Computed values

When Fe2Mn2N (space group Cmmm, orthorhombic) is calculated with DFT-PBEsol, the density is 8.001 g/cm³, the average nearest-neighbor distance is 1.874 angstrom, the unit-cell edge length a is 5.621 angstrom, the b-axis length is 6.404 angstrom, the lattice parameter c is 2.717 angstrom and the average distance from the Fe site to its first coordination shell is 1.837 angstrom.
We ran DFT-PBEsol on AsTe (space group Fm-3m, cubic) (biaxial ε∥ = +0.5%, (001) plane) and found that its density is 6.665 g/cm³, its average nearest-neighbor distance is 2.919 angstrom, its shortest Te nearest-neighbour distance is 2.919 angstrom, its distance from Te to its farthest first-shell neighbor is 2.940 angstrom and its strain component in the direction normal to (001) is -0.198 %.
We ran DFT-PBE on PdSe (space group Fm-3m) and found that its density is 8.322 g/cm³, its average nearest-neighbor distance is 2.645 angstrom, its unit-cell edge length a is 5.289 angstrom and its smallest separation between any palladium atom and another atom is 2.645 angstrom. In experiments on PdSe (P42/m), the density is 7.8 g/cm³.
When CrFeCo6Si8 (space group R3) is calculated with DFT-PBEsol, the density is 6.597 g/cm³, the average nearest-neighbor distance is 2.286 angstrom, the unit-cell edge length a is 6.247 angstrom, the lattice parameter c is 15.33 angstrom and the ⟨dNN⟩ (Cr site, 13-fold coordination) is 2.536 angstrom.